At the HSE06 level, a two-dimensional (2D) nanosheet of GeScSbTe4 (remark: doubtful: the step to a band edge, which was taken from another method's bands, may not hold here) shows a theoretical lowest direct bandgap of 0.201 eV.

At the HSE06@PBE level, PbSnO2 (P4mm) ((001) biaxial strain, ε_∥ = +3.6%, ε_⊥ = 0) shows a theoretical lowest direct bandgap of 2.634 eV.